When Ti3C2N [Immm] is calculated with DFT (PBEsol), the density is 5.19 g/cm³, the energy above the lowest-energy combination of other phases is -5 meV/atom and the Fermi-level density of states is 0.27 per eV per atom.

When Ce2RhGe3 [Pmm2] is calculated with r2SCAN meta-GGA, the density is 7.57 g/cm³, the energy above the lowest-energy combination of other phases is 46 meV/atom, the cohesive energy (E_coh) is 5.03 eV per atom and the Fermi-level density of states is 0.71 per eV per atom.

When RhAs (rhodium monoarsenide) [No. 62] is calculated with DFT (PBEsol), the density is 9.65 g/cm³, the energy above the lowest-energy combination of other phases is -8 meV/atom and the Fermi-level density of states is 0.47 per eV per atom. In the lab, it shows a density of 9.72 g/cm³ (cherepanovite, natural mineral with minor Ru, Pt, Ni, calculated from X-ray cell).

When Al3BC [No. 194] is calculated with r2SCAN meta-GGA, the density is 2.85 g/cm³, the energy above the lowest-energy combination of other phases is 8 meV/atom and the cohesive energy (E_coh) is 5.11 eV per atom.

When OsSbTe [No. 14] is calculated with r2SCAN+rVV10, the density is 10.85 g/cm³, the energy above the lowest-energy combination of other phases is -13 meV/atom and the cohesive energy (E_coh) is 4.71 eV per atom. Measurements on it find a density of 10.96 g/cm³ (arsenopyrite type, 298 K, X-ray density).

We ran r2SCAN+rVV10 on AuCu2Y4Sb8 [No. 115] and found that its density is 7.56 g/cm³, its energy above the lowest-energy combination of other phases is 23 meV/atom, its cohesive energy (E_coh) is 4.21 eV per atom and its Fermi-level density of states is 0.29 per eV per atom.

When Bi8AlGa7 [No. 216] is calculated with r2SCAN+rVV10, the density is 7.19 g/cm³, the energy above the lowest-energy combination of other phases is 9 meV/atom, the cohesive energy (E_coh) is 2.82 eV per atom and the Fermi-level density of states is 0.03 per eV per atom.

When Ni3PrGe2 [No. 191] is calculated with r2SCAN meta-GGA, the density is 8.26 g/cm³, the energy above the lowest-energy combination of other phases is 111 meV/atom and the Fermi-level density of states is 0.63 per eV per atom.

When Ca16BiAl23O52 [I-4] is calculated with r2SCAN meta-GGA, the density is 2.80 g/cm³, the energy above the lowest-energy combination of other phases is 58 meV/atom and the cohesive energy (E_coh) is 6.10 eV per atom.

When tongbaite (chrome carbide) is calculated with DFT (PBEsol), the density is 7.04 g/cm³, the energy above the lowest-energy combination of other phases is -47 meV/atom and the Fermi-level density of states is 0.74 per eV per atom. Measurements on it find a density of 6.68 g/cm³ (orthorhombic, X-ray density).

We ran r2SCAN meta-GGA on TiThSi3 [No. 194] and found that its density is 6.51 g/cm³, its energy above the lowest-energy combination of other phases is -12 meV/atom, its cohesive energy (E_coh) is 5.63 eV per atom and its Fermi-level density of states is 0.53 per eV per atom.

We ran r2SCAN meta-GGA on A15 AuZr3 [No. 223] and found that its density is 9.35 g/cm³, its energy above the lowest-energy combination of other phases is -37 meV/atom, its cohesive energy (E_coh) is 5.50 eV per atom and its Fermi-level density of states is 0.92 per eV per atom.